Calculated properties

| crystal | system | method | remark | change in the interfacial barrier EC − EF on ferroelectric switching (P away from minus toward the electrode) [eV] |
|---|---|---|---|---|
| wurtzite-phase Al0.67Sc0.33N(0001) layer between two platinum (111) contacts held at the same potential | 8 cation planes thick, ordered alloy with zigzag chains of the rarer cation, fcc Pt strained to fit the film, abrupt single-domain model, with 1/3 N added for each outermost cation at its top interface, at the bottom electrode | PBEsol with a finer k-mesh on r²SCAN+rVV10 geometries | the same calculation in r2SCAN+rVV10 missed its lab check; includes any change in the interface's bonding | -0.30 |
| short-circuited LaNiO3/PbZr0.5Ti0.5O3/LaNiO3 (001) capacitor with a tetragonal P4mm film and NiO2-terminated electrodes | 17 cation planes thick, ending in PbO, ordered alloy, cubic perovskite LaNiO3 strained to fit the film, abrupt single-domain model | spin-polarized r²SCAN+rVV10 on geometries relaxed without spin | the same calculation in r2SCAN+rVV10 missed its lab check; the electrode is strained by up to 5.1%; sensitive to spin; carriers spilled into the film in r2SCAN+rVV10, so barriers and fields reflect a pinned band edge, not the interface; includes any change in the interface's bonding | 1.22 |
| short-circuited Ru(0001)/Pca2_1-Hf0.5Zr0.5O2(111)/Ru(0001) heterostructure | 6 cation planes thick, ordered alloy, hcp Ru strained to fit the film, abrupt single-domain model, polarization counted from cubic fluorite, with Nb in place of all the outermost cations and 1/2 O added for each outermost cation at its top interface, at the top electrode | TASK on r²SCAN+rVV10 geometries | the same calculation in r2SCAN+rVV10 missed its lab check; includes any change in the interface's bonding | -0.55 |
| short-circuited SrRuO3/PbTiO3/SrRuO3 (001) capacitor with a tetragonal P4mm film and SrO-terminated electrodes | 17 cation planes thick, ending in TiO2, cubic perovskite SrRuO3 strained to fit the film, abrupt single-domain model, with Sn in place of all the outermost cations at its top interface, at the bottom electrode | PBEsol on r²SCAN+rVV10 geometries | the same calculation in r2SCAN+rVV10 missed its lab check; sensitive to spin; a band edge is near the Fermi level in r2SCAN+rVV10, so carriers may spill into the film; carriers spilled into the film in r2SCAN+rVV10, so barriers and fields reflect a pinned band edge, not the interface; includes any change in the interface's bonding | 1.23 |